{"formula": "TiCl3", "sg": "C2/c", "case": "sheet, 2 layers", "xc": "HSE12s", "remark": "doubtful: this k-mesh is coarse for a metal", "CBM depth below vacuum [eV]": 4.3}